{"compound": "tetragonal AgInS2(101)/tetragonal CuGaSe2(101) heterostructure, coincidence cell 2", "method": "r2SCAN+rVV10 with HSE06 band edges", "remark": "not checked against measurements", "barrier height for holes going from AgInS2 to CuGaSe2 [eV]": -0.62, "barrier height for electrons going from CuGaSe2 to AgInS2 [eV]": -0.53}
{"compound": "chalcopyrite CuAlTe2(110)/cubic InAs(110) heterostructure", "method": "r2SCAN+rVV10", "barrier height for holes going from CuAlTe2 to InAs [eV]": 0.30}
{"compound": "tetragonal HgCdTe2(001) [zincblende (100)]/orthorhombic RuSb2(101) heterostructure", "method": "r2SCAN+rVV10 with HSE06 band edges", "barrier height for holes going from HgCdTe2 to RuSb2 [eV]": -0.36, "barrier height for electrons going from RuSb2 to HgCdTe2 [eV]": -0.45}
{"compound": "tetragonal HfO2(101)/zircon-type NbBO4(100) heterostructure", "method": "r2SCAN+rVV10 with HSE06 band edges", "barrier height for holes going from HfO2 to NbBO4 [eV]": -0.33, "barrier height for electrons going from NbBO4 to HfO2 [eV]": 1.67}